[r2SCAN] S3SbTl3 (R3m): calculated band gap = 0.82 eV [experimental value: band gap 1.48 eV (direct)]